Simulation summary

PbAg2GeO4 (No. 23), at a pressure of 4 GPa by mTASK => hole effective mass m_h* harmonically averaged over directions 0.898 mₑ
perovskite KZnF3 (Pm-3m), -1.2% biaxial strain in the (110) plane by WC (remark: doubtful) => hole effective mass m_h* harmonically averaged over directions 1.109 mₑ
RbCrTeO6 (No. 149), at a pressure of 5 GPa by mTASK (remark: doubtful) => hole effective mass m_h* harmonically averaged over directions 2.803 mₑ
Na2MgSiS4 (I-42m), on the lattice of Na2MgGeS4 by DFT (PBEsol) => hole effective mass m_h* harmonically averaged over directions 0.982 mₑ, polycrystalline shear modulus in the Voigt-Reuss-Hill approximation 14.17 GPa, Young's modulus E in the Hill approximation 37.04 GPa, elastic stiffness c11 47.02 GPa, elastic stiffness c12 22.89 GPa